Simulation summary

## Mg5Y3 (space group I4/mmm), on the lattice of Mg5Sc3
rev-vdW-DF2 results
near-Fermi-level density of states (DOS, window half-width ≈ 0.2 eV): 0.766 states/eV per atom

## Ba2CdIn (space group Fm-3m), at the lattice parameters of Ba2ZnIn
r2SCAN results
near-Fermi-level density of states (DOS, window half-width ≈ 0.2 eV): 0.762 states/eV per atom
average band velocity magnitude at EF: 4.759 10⁵ m/s

## CGe4Si (space group P3m1)
MS2 results
near-Fermi-level density of states (DOS, window half-width ≈ 0.2 eV): 0.075 states/eV per atom

## AgCu (space group I4_1/amd)
HSE06 results
near-Fermi-level density of states (DOS, window half-width ≈ 0.2 eV): 0.235 states/eV per atom
average band velocity magnitude at EF: 14.17 10⁵ m/s
G_VRH: 23.69 GPa
aggregate Young's modulus Y (VRH): 65.98 GPa
elastic tensor component C11: 110.8 GPa
elastic tensor component C12: 102.3 GPa

## AlCd3Pt4 (space group I4/mmm)
BEEF-vdW results
near-Fermi-level density of states (DOS, window half-width ≈ 0.2 eV): 0.265 states/eV per atom

## B6MgSc2 (space group P6/mmm)
HSE06 results
near-Fermi-level density of states (DOS, window half-width ≈ 0.2 eV): 0.129 states/eV per atom
G_VRH: 191.4 GPa
aggregate Young's modulus Y (VRH): 427.4 GPa
elastic tensor component C11: 517.7 GPa
elastic tensor component C12: 55.77 GPa
elastic tensor component C13: 34.42 GPa

## Au2NiO2Se2Sr2 (space group I4/mmm)
AM05 results
near-Fermi-level density of states (DOS, window half-width ≈ 0.2 eV): 0.607 states/eV per atom
spin polarization around the Fermi energy: -43.87 %

## Cu3Nb (space group P4/mmm)
SG4 results
near-Fermi-level density of states (DOS, window half-width ≈ 0.2 eV): 0.535 states/eV per atom
average band velocity magnitude at EF: 5.219 10⁵ m/s

## F6NbZn (space group P312), +2.4% biaxial strain parallel to (0001)
LDA results
near-Fermi-level density of states (DOS, window half-width ≈ 0.2 eV): 1.434 states/eV per atom
strain-induced change in total energy: 2.381 meV per atom
mean in-plane normal stress in the tension-positive convention: 1.540 GPa

## AgBi2In2Ni (space group F222)
r2SCAN results
near-Fermi-level density of states (DOS, window half-width ≈ 0.2 eV): 0.451 states/eV per atom

## AlBaCuPd (space group R3m)
PBEsol results
near-Fermi-level density of states (DOS, window half-width ≈ 0.2 eV): 0.593 states/eV per atom
average band velocity magnitude at EF: 4.970 10⁵ m/s
elastic tensor component C11: 114.7 GPa
elastic tensor component C12: 58.50 GPa
elastic tensor component C13: 23.89 GPa
elastic tensor component C33: 79.33 GPa

## CCr2Ga (space group R3m)
PBEsol results
near-Fermi-level density of states (DOS, window half-width ≈ 0.2 eV): 0.715 states/eV per atom
average band velocity magnitude at EF: 2.854 10⁵ m/s
G_VRH: 139.6 GPa
aggregate Young's modulus Y (VRH): 342.2 GPa
elastic tensor component C11: 387.6 GPa
elastic tensor component C12: 97.75 GPa